At the HISS+SOC level, the (10-10) surface plane of ZrLa2CaO6 (No. 148) (thickness t = 3.4 Å) shows an ionisation energy of 5.85 eV.

At the r²SCAN+SOC level, the (001) surface of PtBiSe (P213) (6.4 Å film) shows an ionisation energy of 4.70 eV.

According to HISS+SOC, the (101) surface plane of t-hafnium oxide (thickness t = 5.8 Å) has an ionisation energy of 8.20 eV.

According to GGA-PBEsol, the (010) surface plane of CdK2CsF5 (No. 71) (thickness t = 9.6 Å) has an ionisation energy of 6.48 eV.

At the DFT-LDA level, the (110) surface of NaTl2AlF6 (Fm-3m) (11.7 Å film) shows an ionisation energy of 7.06 eV.

According to GGA-PBEsol, the (010) surface plane of GaIn2P2Sb (No. 44) (thickness t = 6.3 Å) has an ionisation energy of 4.52 eV.

At the MVS level, a 2D sheet of MgPSe3 (No. 148) (3-layer stack) shows an ionisation energy of 6.52 eV.

At the WC level, the (010) surface plane of gallium(III) sulfide (No. 8) (thickness t = 7.3 Å) (remark: doubtful: the cells may differ in a second way, such as a distortion that only some of them made, so their differences needn't come from the stated change) shows an ionisation energy of 6.14 eV.